Formula; Symmetry; Method; Energy of mixing from TaNO and NbNO in the C2/m structure [meV/atom]
ordered Ta0.75Nb0.25NO; Cm, #8; r2SCAN meta-GGA; 4.278